Simulation summary

Calculations on SrRhSi2 (P21/m) with DFT-r2SCAN (remark: metallic, and in good metals electrons carry most of the heat) yield a K/μ of 1.72, a longitudinal speed of sound of 5.83 km s⁻¹, a transverse elastic wave velocity v_t of 3.33 km s⁻¹, a Debye sound velocity v_D of 3.71 km s⁻¹, a Debye temperature θ_D of 411 K and a theoretical minimum κ_L of 0.97 W/(m·K).
With DFT-r2SCAN, we obtain for Zn3BeS4 (R3m) a K/μ of 2.07, a longitudinal speed of sound of 5.97 km s⁻¹, a transverse elastic wave velocity v_t of 3.24 km s⁻¹, a Debye sound velocity v_D of 3.61 km s⁻¹, a Debye temperature θ_D of 408 K and a theoretical minimum κ_L of 1.0 W/(m·K).
Calculations on Ca3Ga2Ge4O14 (C2) with DFT-r2SCAN yield a K/μ of 2.73, a longitudinal speed of sound of 6.18 km s⁻¹, a transverse elastic wave velocity v_t of 3.07 km s⁻¹, a Debye sound velocity v_D of 3.45 km s⁻¹, a Debye temperature θ_D of 445 K and a theoretical minimum κ_L of 1.3 W/(m·K).
Calculations on monoclinic BiCu(PO4)2 (No. 11) with DFT-r2SCAN yield a K/μ of 1.16, a longitudinal speed of sound of 3.48 km s⁻¹, a transverse elastic wave velocity v_t of 2.20 km s⁻¹, a Debye sound velocity v_D of 2.43 km s⁻¹, a Debye temperature θ_D of 308 K and a theoretical minimum κ_L of 0.80 W/(m·K).
Calculations on monoclinic C2H5Cl (No. 14) with r²SCAN+rVV10 yield a K/μ of 1.94, a longitudinal speed of sound of 3.37 km s⁻¹, a transverse elastic wave velocity v_t of 1.87 km s⁻¹, a Debye sound velocity v_D of 2.08 km s⁻¹, a Debye temperature θ_D of 287 K and a theoretical minimum κ_L of 0.85 W/(m·K).
Calculations on orthorhombic Ag3CrO6 (No. 36) with DFT-r2SCAN (remark: metallic, and in good metals electrons carry most of the heat) yield a K/μ of 2.76, a longitudinal speed of sound of 3.65 km s⁻¹, a transverse elastic wave velocity v_t of 1.80 km s⁻¹, a Debye sound velocity v_D of 2.02 km s⁻¹, a Debye temperature θ_D of 251 K and a theoretical minimum κ_L of 0.70 W/(m·K).
Calculations on TiSnO3 (P21/m) with r²SCAN+rVV10 yield a K/μ of 1.54, a longitudinal speed of sound of 4.30 km s⁻¹, a transverse elastic wave velocity v_t of 2.54 km s⁻¹, a Debye sound velocity v_D of 2.81 km s⁻¹, a Debye temperature θ_D of 347 K and a theoretical minimum κ_L of 0.90 W/(m·K).
With DFT-r2SCAN, we obtain for Ti4VMn5 (P4/mmm) (remark: metallic, and in good metals electrons carry most of the heat) a K/μ of 1.57, a longitudinal speed of sound of 5.08 km s⁻¹, a transverse elastic wave velocity v_t of 2.98 km s⁻¹, a Debye sound velocity v_D of 3.31 km s⁻¹, a Debye temperature θ_D of 412 K and a theoretical minimum κ_L of 1.1 W/(m·K).